First-principles data

With LDA, we obtain for the (111) face of L12 Fe3Ga (4.2 Å thick film) (remark: doubtful) a surface energy of 2.3 J/m².

Calculations on the (11-20) face of CuInSTe (#160) (8.4 Å thick film) with PBEsol yield a surface energy of 0.3 J/m².